DFT results

Formula	Space group	Case	Method	Remark	Result
AlLuO8Ta2	#44	-	PBEsol	without LO-TO splitting	top zone-centre optical mode 849 1/cm
Mg3Te2S	Cc	-0.75% biaxial strain in the (001) plane	PBEsol	-	static εr 7.9
ordered In0.25Al0.75P0.5Sb0.25As0.25	#38	at a pressure of 1.5 GPa	SG4	-	V/N 23.5 Å³ per atom
Al4N3P	Pmm2	-	PBEsol+D3(BJ)	-	enthalpy of formation -1.12 eV/atom
BiFTe	#186	biaxially strained by +2% in the (0001) plane	PBEsol	without LO-TO splitting	top zone-centre optical mode 201 1/cm
Ta3Mo2WB6	C2	-	MS0	-	enthalpy of formation -0.55 eV/atom
GaNbO4	P21212	on the lattice of AlNbO4	HSE06	-	calculated bandgap 3.72 eV
Al5Rh4Ru	#123	-	LDA	-	enthalpy of formation -1.05 eV/atom